* CaO4Zn3 (space group Cm), Li substituting for Zn (Li_Zn), Wyckoff site 2a, x = 0.24, y = 0, z = 0.89: HSE06 (remark: further charges may be stable) (1−/1+) thermodynamic transition level above the valence band edge 0.73 eV, (1−/1+) thermodynamic transition level below the conduction band edge 2.29 eV
* BaO9Si4 (space group P-6c2), Si vacancy (V_Si), Wyck. 6k, x/a = 0.45, y/b = 0.03, z/c = 0.25: r2SCAN with HSE06 band edges (2−/1−) thermodynamic transition level above the valence band edge 3.03 eV, (2−/1−) thermodynamic transition level below the conduction band edge 3.16 eV, (4−/2−) thermodynamic transition level above the valence band edge 3.54 eV, (4−/2−) thermodynamic transition level below the conduction band edge 2.65 eV
* Hf7O16Zr (space group P-1), Hf interstitial (Hf_i): DD-RSH-CAM (remark: further charges may be stable) (3+/4+) thermodynamic transition level above the valence band edge 4.00 eV, (3+/4+) thermodynamic transition level below the conduction band edge 2.70 eV, (2+/3+) thermodynamic transition level above the valence band edge 4.72 eV, (2+/3+) thermodynamic transition level below the conduction band edge 1.99 eV, (1+/2+) thermodynamic transition level above the valence band edge 5.02 eV, (1+/2+) thermodynamic transition level below the conduction band edge 1.68 eV
* AgCuGa2O4 (space group P-6m2), Ga-on-Cu antisite defect (Ga_Cu): r2SCAN with HSE06 band edges (remark: further charges may be stable) (1+/2+) thermodynamic transition level above the valence band edge 0.62 eV, (1+/2+) thermodynamic transition level below the conduction band edge 1.03 eV, (0/1+) thermodynamic transition level above the valence band edge 1.24 eV, (0/1+) thermodynamic transition level below the conduction band edge 0.41 eV
* Hf2N2S (space group P-3m1), Si on N's site: HSE06 (remark: further charges may be stable) (1+/3+) thermodynamic transition level above the valence band edge 1.21 eV, (1+/3+) thermodynamic transition level below the conduction band edge 0.55 eV, (0/1+) thermodynamic transition level above the valence band edge 1.55 eV, (0/1+) thermodynamic transition level below the conduction band edge 0.21 eV, (1−/0) thermodynamic transition level above the valence band edge 1.65 eV, (1−/0) thermodynamic transition level below the conduction band edge 0.11 eV
* orthorhombic perovskite CaS3Zr, Ca interstitial (Ca_i): HSE06 (remark: further charges may be stable) (1+/2+) thermodynamic transition level above the valence band edge 2.01 eV, (1+/2+) thermodynamic transition level below the conduction band edge 0.01 eV, (0/1+) thermodynamic transition level above the valence band edge 2.03 eV, (0/1+) thermodynamic transition level below the conduction band edge 0.00 eV
* C16H10Cl4O6Zn (space group P-1), F substituting for O (F_O), Wyckoff 2i, at 0.03 0.97 0.68 in direct coordinates: HSE06 (remark: further charges may be stable) (1−/1+) thermodynamic transition level above the valence band edge 1.70 eV, (1−/1+) thermodynamic transition level below the conduction band edge 2.59 eV
* HfO4Zr (space group Pc), Mg–Sc defect pair (Mg_Hf–Sc_Hf), ordered alloy: HSE06 (3−/1−) thermodynamic transition level above the valence band edge 1.66 eV, (3−/1−) thermodynamic transition level below the conduction band edge 3.92 eV
* AsP3Si2Zn2 (space group C2), Si vacancy (V_Si): r2SCAN with HSE06 band edges (remark: further charges may be stable) (1+/2+) thermodynamic transition level above the valence band edge 0.33 eV, (1+/2+) thermodynamic transition level below the conduction band edge 1.57 eV, (0/1+) thermodynamic transition level above the valence band edge 0.65 eV, (0/1+) thermodynamic transition level below the conduction band edge 1.25 eV, (3−/0) thermodynamic transition level above the valence band edge 1.61 eV, (3−/0) thermodynamic transition level below the conduction band edge 0.28 eV
* Al2O4Zn spinel (space group Fd-3m), Zn vacancy (V_Zn): HSE06 (2−/1−) thermodynamic transition level above the valence band edge 1.66 eV, (2−/1−) thermodynamic transition level below the conduction band edge 4.33 eV
* diamond cubic Si (space group Fd-3m), Ga–C defect pair (Ga_Si–C_i): r2SCAN (remark: the host may rearrange around Ga_Si–C_i(+1)) (0/1+) thermodynamic transition level above the valence band edge -0.01 eV
* Ca9CdO10 (space group C2/m), Ca interstitial (Ca_i): HSE06 (remark: further charges may be stable) (0/2+) thermodynamic transition level above the valence band edge 4.24 eV, (0/2+) thermodynamic transition level below the conduction band edge 0.85 eV
* AgInSTe (space group Cc), N substituting for S (N_S): DD-RSH-CAM (1−/0) thermodynamic transition level above the valence band edge 0.36 eV, (1−/0) thermodynamic transition level below the conduction band edge 1.07 eV
* PbB4O7 (space group Pmn21), C on O's site, site 4b at 0.22 0.87 0.32: r2SCAN with HSE06 band edges (remark: further charges may be stable) (2−/1−) thermodynamic transition level above the valence band edge 3.60 eV, (2−/1−) thermodynamic transition level below the conduction band edge 2.03 eV
* AlCuHg2S4 (space group I-4), F substituting for S (F_S): r2SCAN with HSE06 band edges (1−/1+) thermodynamic transition level above the valence band edge 1.04 eV, (1−/1+) thermodynamic transition level below the conduction band edge 0.29 eV
* Ba2OTe (space group P4/nmm), Te vacancy (V_Te): DD-RSH-CAM (1+/2+) thermodynamic transition level above the valence band edge 2.03 eV, (1+/2+) thermodynamic transition level below the conduction band edge 1.18 eV, (0/1+) thermodynamic transition level above the valence band edge 2.94 eV, (0/1+) thermodynamic transition level below the conduction band edge 0.26 eV
* BrCuO2Sr2 (space group R-3m), Sr-on-Cu antisite defect (Sr_Cu): DD-RSH-CAM (0/1+) thermodynamic transition level above the valence band edge 4.34 eV, (0/1+) thermodynamic transition level below the conduction band edge 1.18 eV, (1−/0) thermodynamic transition level above the valence band edge 4.75 eV, (1−/0) thermodynamic transition level below the conduction band edge 0.77 eV
* beta-NaFeO2-type InLiSe2, Se interstitial (Se_i): DD-RSH-CAM (1+/2+) thermodynamic transition level above the valence band edge 0.79 eV, (1+/2+) thermodynamic transition level below the conduction band edge 2.51 eV, (0/1+) thermodynamic transition level above the valence band edge 0.88 eV, (0/1+) thermodynamic transition level below the conduction band edge 2.43 eV, (2−/0) thermodynamic transition level above the valence band edge 2.99 eV, (2−/0) thermodynamic transition level below the conduction band edge 0.32 eV
* Ba2Ge2Te5 (space group Pna2_1), Ge vacancy (V_Ge), Wyckoff site 4a, x = 0.06, y = 0.52, z = 0.36: HSE06 (remark: further charges may be stable) (0/2+) thermodynamic transition level above the valence band edge 0.50 eV, (0/2+) thermodynamic transition level below the conduction band edge 0.84 eV, (2−/0) thermodynamic transition level above the valence band edge 1.09 eV, (2−/0) thermodynamic transition level below the conduction band edge 0.25 eV
* ZnAl2Se4 (space group I-4), Se on Zn's site: r2SCAN with HSE06 band edges (remark: further charges may be stable) (1+/2+) thermodynamic transition level above the valence band edge 0.30 eV, (1+/2+) thermodynamic transition level below the conduction band edge 2.99 eV, (0/1+) thermodynamic transition level above the valence band edge 0.84 eV, (0/1+) thermodynamic transition level below the conduction band edge 2.46 eV, (2−/0) thermodynamic transition level above the valence band edge 2.05 eV, (2−/0) thermodynamic transition level below the conduction band edge 1.25 eV
* diamond (C), substitutional O (O_C): r2SCAN (1+/2+) thermodynamic transition level above the valence band edge -0.09 eV, (0/1+) thermodynamic transition level above the valence band edge 1.52 eV, (1−/0) thermodynamic transition level above the valence band edge 3.53 eV, (2−/1−) thermodynamic transition level above the valence band edge 4.61 eV; vs experiment: C60 (Fm-3m): defect level below the conduction band = 0.3 eV (film, for O, acceptor-like recombination centre)
* O4Rh2Zn (space group Fd-3m), Al substituting for Zn (Al_Zn): DD-RSH-CAM (remark: further charges may be stable) (0/1+) thermodynamic transition level above the valence band edge 3.07 eV, (0/1+) thermodynamic transition level below the conduction band edge 0.62 eV
* Ba2GeO4 (space group P2_1/c), Fe substituting for Ge (Fe_Ge): r2SCAN with HSE06 band edges (remark: further charges may be stable) (2−/1−) thermodynamic transition level above the valence band edge 5.31 eV, (2−/1−) thermodynamic transition level below the conduction band edge 0.52 eV
* clinopyroxene CaGe2O6Zn (space group C2/c), H at an interstitial site (H_i): r2SCAN with HSE06 band edges (1−/1+) thermodynamic transition level above the valence band edge 3.87 eV, (1−/1+) thermodynamic transition level below the conduction band edge 0.64 eV